Calculated properties

We ran hybrid DFT (HSE06) on PbSi3CGe3 [Pmm2, No. 25] ((100) plane strained biaxially by +2.4%) (remark: without LO-TO splitting) and found that its highest optical phonon frequency at Γ is 715 1/cm.
When CdBe3S3Se [Pmm2, No. 25] (+3% strain applied along the [100] axis) is calculated with DFT-PBEsol (remark: without LO-TO splitting), the highest optical phonon frequency at Γ is 596 1/cm.
We ran DFT-PBEsol on MoIr [P4/mmm] (on the lattice of VIr) (remark: without LO-TO splitting) and found that its highest optical phonon frequency at Γ is 224 1/cm.
We ran PET-OMat-S (machine-learned potential) on In4AsBi3 [P-43m, No. 215] (remark: without LO-TO splitting) and found that its highest optical phonon frequency at Γ is 170 1/cm.
When Zr4N3O [Cmmm, No. 65] is calculated with hybrid DFT (HSE06) (remark: without LO-TO splitting), the highest optical phonon frequency at Γ is 636 1/cm.
We ran PET-MAD-S 1.6 (machine-learned potential) on Ta5Pt3 [Cmmm, No. 65] (remark: without LO-TO splitting) and found that its highest optical phonon frequency at Γ is 196 1/cm.
We ran PET-MAD-S 1.6+D3(BJ) (machine-learned potential) on Ba2CN2Br2 [C2/m] (remark: without LO-TO splitting) and found that its highest optical phonon frequency at Γ is 1937 1/cm.
When LaSc2NO2 [P-3m1] is calculated with HISS (remark: without LO-TO splitting), the highest optical phonon frequency at Γ is 600 1/cm.